Calculated properties

BaAgGaF6 (space group P312) was studied in r2SCAN shifted to the HSE06 gap, where its photon energy hν at the 1 per micron onset of direct absorption equals 6.24 eV, its theoretical onset–gap separation (E_onset − E_gap) equals 1.46 eV, its photon energy hν at the 10 per micron onset of direct absorption equals 8.19 eV, its α at 589 nm (direct transitions only) equals 0.00 per μm and its maximum theoretical PV efficiency for a 0.5-micrometer-thick absorber (direct absorption only) equals 0.0 %.
AgAlI4 (space group I-4) was studied in r2SCAN+rVV10 shifted to the HSE06 gap, where its photon energy hν at the 1 per micron onset of direct absorption equals 4.14 eV, its theoretical onset–gap separation (E_onset − E_gap) equals 0.03 eV, its photon energy hν at the 10 per micron onset of direct absorption equals 4.61 eV, its α at 589 nm (direct transitions only) equals 0.00 per μm and its maximum theoretical PV efficiency for a 0.5-micrometer-thick absorber (direct absorption only) equals 0.0 %.
Cr2Ti5O13 (space group P-1) was studied in r2SCAN+U shifted to the HSE06 gap, where its photon energy hν at the 1 per micron onset of direct absorption equals 3.06 eV, its theoretical onset–gap separation (E_onset − E_gap) equals 0.25 eV, its photon energy hν at the 10 per micron onset of direct absorption equals 3.71 eV, its α at 589 nm (direct transitions only) equals 0.00 per μm and its maximum theoretical PV efficiency for a 0.5-micrometer-thick absorber (direct absorption only) equals 4.0 %.
Within r2SCAN+rVV10 shifted to the HSE06 gap, C3H5N7O5 (space group P21) is found to have a photon energy hν at the 1 per micron onset of direct absorption of 4.67 eV, a theoretical onset–gap separation (E_onset − E_gap) of 0.03 eV, a photon energy hν at the 10 per micron onset of direct absorption of 4.69 eV, an α at 589 nm (direct transitions only) of 0.00 per μm and a maximum theoretical PV efficiency for a 0.5-micrometer-thick absorber (direct absorption only) of 0.0 %.
Within r2SCAN+rVV10 shifted to the HSE06 gap, C3H10N10O (space group P-1) is found to have a photon energy hν at the 1 per micron onset of direct absorption of 4.73 eV, a theoretical onset–gap separation (E_onset − E_gap) of 0.72 eV, a photon energy hν at the 10 per micron onset of direct absorption of 4.79 eV, an α at 589 nm (direct transitions only) of 0.00 per μm and a maximum theoretical PV efficiency for a 0.5-micrometer-thick absorber (direct absorption only) of 0.0 %.
Within r2SCAN shifted to the HSE06 gap + SOC, RbNa2BiCl6 (space group R3) is found to have a photon energy hν at the 1 per micron onset of direct absorption of 3.98 eV, a theoretical onset–gap separation (E_onset − E_gap) of 0.00 eV, a photon energy hν at the 10 per micron onset of direct absorption of 3.98 eV, an α at 589 nm (direct transitions only) of 0.00 per μm and a maximum theoretical PV efficiency for a 0.5-micrometer-thick absorber (direct absorption only) of 0.0 %.
RbNaI2 (space group R-3m) was studied in r2SCAN+rVV10 shifted to the HSE06 gap, where its photon energy hν at the 1 per micron onset of direct absorption equals 4.75 eV, its theoretical onset–gap separation (E_onset − E_gap) equals 0.01 eV, its photon energy hν at the 10 per micron onset of direct absorption equals 5.61 eV, its α at 589 nm (direct transitions only) equals 0.00 per μm and its maximum theoretical PV efficiency for a 0.5-micrometer-thick absorber (direct absorption only) equals 0.0 %.
Li5CoH8 (space group Cmmm) was studied in r2SCAN shifted to the HSE06 gap, where its photon energy hν at the 1 per micron onset of direct absorption equals 4.57 eV, its theoretical onset–gap separation (E_onset − E_gap) equals 0.99 eV, its photon energy hν at the 10 per micron onset of direct absorption equals 5.35 eV, its α at 589 nm (direct transitions only) equals 0.00 per μm and its maximum theoretical PV efficiency for a 0.5-micrometer-thick absorber (direct absorption only) equals 0.0 %.
Within r2SCAN+rVV10 shifted to the HSE06 gap, C20H26CuN4O8 (space group P-1) is found to have a photon energy hν at the 1 per micron onset of direct absorption of 3.38 eV, a theoretical onset–gap separation (E_onset − E_gap) of 0.14 eV, a photon energy hν at the 10 per micron onset of direct absorption of 4.45 eV, an α at 589 nm (direct transitions only) of 0.00 per μm and a maximum theoretical PV efficiency for a 0.5-micrometer-thick absorber (direct absorption only) of 0.7 %.
C4H12AgCsN2O8S4 (space group C2/c) was studied in r2SCAN+rVV10 shifted to the HSE06 gap, where its photon energy hν at the 1 per micron onset of direct absorption equals 6.47 eV, its theoretical onset–gap separation (E_onset − E_gap) equals 0.55 eV, its photon energy hν at the 10 per micron onset of direct absorption equals 7.10 eV, its α at 589 nm (direct transitions only) equals 0.00 per μm and its maximum theoretical PV efficiency for a 0.5-micrometer-thick absorber (direct absorption only) equals 0.0 %.
C6H10O3 (space group P-1) was studied in r2SCAN+rVV10 shifted to the HSE06 gap, where its photon energy hν at the 1 per micron onset of direct absorption equals 3.90 eV, its theoretical onset–gap separation (E_onset − E_gap) equals 0.16 eV, its photon energy hν at the 10 per micron onset of direct absorption equals 4.03 eV, its α at 589 nm (direct transitions only) equals 0.00 per μm and its maximum theoretical PV efficiency for a 0.5-micrometer-thick absorber (direct absorption only) equals 0.1 %.
RbSbOSe (space group Cc) was studied in r2SCAN+rVV10 shifted to the HSE06 gap, where its photon energy hν at the 1 per micron onset of direct absorption equals 2.86 eV, its theoretical onset–gap separation (E_onset − E_gap) equals 0.14 eV, its photon energy hν at the 10 per micron onset of direct absorption equals 3.30 eV, its α at 589 nm (direct transitions only) equals 0.00 per μm and its maximum theoretical PV efficiency for a 0.5-micrometer-thick absorber (direct absorption only) equals 5.8 %.
trirutile MgTa2O6 was studied in r2SCAN shifted to the HSE06 gap, where its photon energy hν at the 1 per micron onset of direct absorption equals 5.02 eV, its theoretical onset–gap separation (E_onset − E_gap) equals 0.58 eV, its photon energy hν at the 10 per micron onset of direct absorption equals 5.07 eV, its α at 589 nm (direct transitions only) equals 0.00 per μm and its maximum theoretical PV efficiency for a 0.5-micrometer-thick absorber (direct absorption only) equals 0.0 %.
Y3Si2O8Cl (space group Pnma) was studied in r2SCAN shifted to the HSE06 gap, where its photon energy hν at the 1 per micron onset of direct absorption equals 6.99 eV, its theoretical onset–gap separation (E_onset − E_gap) equals 0.67 eV, its photon energy hν at the 10 per micron onset of direct absorption equals 7.72 eV, its α at 589 nm (direct transitions only) equals 0.00 per μm and its maximum theoretical PV efficiency for a 0.5-micrometer-thick absorber (direct absorption only) equals 0.0 %.
CrHfTaO6 (space group P42nm) was studied in r2SCAN+U shifted to the HSE06 gap, where its photon energy hν at the 1 per micron onset of direct absorption equals 4.51 eV, its theoretical onset–gap separation (E_onset − E_gap) equals 0.41 eV, its photon energy hν at the 10 per micron onset of direct absorption equals 5.30 eV, its α at 589 nm (direct transitions only) equals 0.00 per μm and its maximum theoretical PV efficiency for a 0.5-micrometer-thick absorber (direct absorption only) equals 0.0 %.
Within r2SCAN shifted to the HSE06 gap, green phase BaLu2CuO5 is found to have a photon energy hν at the 1 per micron onset of direct absorption of 3.75 eV, a theoretical onset–gap separation (E_onset − E_gap) of 0.04 eV, a photon energy hν at the 10 per micron onset of direct absorption of 3.79 eV, an α at 589 nm (direct transitions only) of 0.00 per μm and a maximum theoretical PV efficiency for a 0.5-micrometer-thick absorber (direct absorption only) of 0.4 %.
Sc2NpO6 (space group P42/mnm) was studied in r2SCAN shifted to the HSE06 gap, where its photon energy hν at the 1 per micron onset of direct absorption equals 3.75 eV, its theoretical onset–gap separation (E_onset − E_gap) equals 0.02 eV, its photon energy hν at the 10 per micron onset of direct absorption equals 4.69 eV, its α at 589 nm (direct transitions only) equals 0.00 per μm and its maximum theoretical PV efficiency for a 0.5-micrometer-thick absorber (direct absorption only) equals 0.3 %.
C4H10CaN2O5 (space group P-1) was studied in r2SCAN+rVV10 shifted to the HSE06 gap, where its photon energy hν at the 1 per micron onset of direct absorption equals 6.50 eV, its theoretical onset–gap separation (E_onset − E_gap) equals 0.19 eV, its photon energy hν at the 10 per micron onset of direct absorption equals 7.41 eV, its α at 589 nm (direct transitions only) equals 0.00 per μm and its maximum theoretical PV efficiency for a 0.5-micrometer-thick absorber (direct absorption only) equals 0.0 %.
Within r2SCAN shifted to the HSE06 gap, CsCuRhF6 (space group Imma) is found to have a photon energy hν at the 1 per micron onset of direct absorption of 3.70 eV, a theoretical onset–gap separation (E_onset − E_gap) of 0.45 eV, a photon energy hν at the 10 per micron onset of direct absorption of 3.80 eV, an α at 589 nm (direct transitions only) of 0.00 per μm and a maximum theoretical PV efficiency for a 0.5-micrometer-thick absorber (direct absorption only) of 0.6 %.
Rb2BaSrCl6 (space group P21/c) was studied in r2SCAN+rVV10 shifted to the HSE06 gap, where its photon energy hν at the 1 per micron onset of direct absorption equals 6.76 eV, its theoretical onset–gap separation (E_onset − E_gap) equals 0.06 eV, its photon energy hν at the 10 per micron onset of direct absorption equals 7.51 eV, its α at 589 nm (direct transitions only) equals 0.00 per μm and its maximum theoretical PV efficiency for a 0.5-micrometer-thick absorber (direct absorption only) equals 0.0 %.
roubaultite (Cu2U3O8(CO3)2(OH)2·4H2O) was studied in r2SCAN+rVV10 shifted to the HSE06 gap, where its photon energy hν at the 1 per micron onset of direct absorption equals 3.95 eV, its theoretical onset–gap separation (E_onset − E_gap) equals 0.07 eV, its photon energy hν at the 10 per micron onset of direct absorption equals 4.63 eV, its α at 589 nm (direct transitions only) equals 0.00 per μm and its maximum theoretical PV efficiency for a 0.5-micrometer-thick absorber (direct absorption only) equals 0.0 %.
Within r2SCAN+rVV10 shifted to the HSE06 gap, KC2N2I (space group C2/m) is found to have a photon energy hν at the 1 per micron onset of direct absorption of 5.83 eV, a theoretical onset–gap separation (E_onset − E_gap) of 0.34 eV, a photon energy hν at the 10 per micron onset of direct absorption of 5.94 eV, an α at 589 nm (direct transitions only) of 0.00 per μm and a maximum theoretical PV efficiency for a 0.5-micrometer-thick absorber (direct absorption only) of 0.0 %.
Within r2SCAN shifted to the HSE06 gap, Ca5V3O12F (space group P-1) is found to have a photon energy hν at the 1 per micron onset of direct absorption of 5.56 eV, a theoretical onset–gap separation (E_onset − E_gap) of 0.02 eV, a photon energy hν at the 10 per micron onset of direct absorption of 5.64 eV, an α at 589 nm (direct transitions only) of 0.00 per μm and a maximum theoretical PV efficiency for a 0.5-micrometer-thick absorber (direct absorption only) of 0.0 %.
Within r2SCAN shifted to the HSE06 gap, tetragonal NdVO4 (remark: 4f levels left out) is found to have a photon energy hν at the 1 per micron onset of direct absorption of 4.82 eV, a theoretical onset–gap separation (E_onset − E_gap) of 0.30 eV, a photon energy hν at the 10 per micron onset of direct absorption of 5.23 eV, an α at 589 nm (direct transitions only) of 0.00 per μm and a maximum theoretical PV efficiency for a 0.5-micrometer-thick absorber (direct absorption only) of 0.0 %.